Calculated properties

Compound, Space group, Functional, Result, experimental value
Al1 Ga1 Nb6, "Pm-3, No. 200", DFT (r2SCAN), mean atomic volume 17.3 Å^3/atom, -
Ca1 N2 U1, "I41/amd, No. 141", DFT (PBE), ΔE_f -1.21 eV atom⁻¹, -
infinite-layer SrCuO2, "P4/mmm, No. 123", r2SCAN+rVV10, magnetic moment per atom 0.00 Bohr magnetons per atom, -
Ca1 Cd1 Sn1, "F-43m, No. 216", DFT (r2SCAN), ΔE_f -0.50 eV atom⁻¹, -
Bi1 In5 Sb4, "I-4, No. 82", r2SCAN+rVV10, magnetic moment per atom 0.00 Bohr magnetons per atom, -
Li1 N1 Sn1, "R3m, No. 160", DFT (r2SCAN), magnetic moment per atom 0.00 Bohr magnetons per atom, -
La1 Na1 Te2, "Fd-3m, No. 227", DFT (PBE), mean atomic volume 35.2 Å^3/atom, -
Ba3P14, Pm, hybrid DFT (HSE06), theoretical direct band gap 1.36 eV, -
Cl6 Cs2 Cu1 Sb1, "Fm-3m, No. 225", hybrid DFT (HSE06), theoretical E_gap 1.66 eV, "Cl6 Cs2 Cu1 Sb1 (double perovskite, Fm-3m): optical gap = 1.5 eV (film, 298 K, direct, UV-Vis Tauc plot)"
In1 Na1 Pd1, "Cmcm, No. 63", DFT (r2SCAN), ΔE_f -0.36 eV atom⁻¹, -
LiRhCl4, P2/c, DFT (r2SCAN), mean atomic volume 20.5 Å^3/atom, -
H3 Li1 Ni1, "Pm-3m, No. 221", DFT (r2SCAN), theoretical E_gap 0.00 eV, -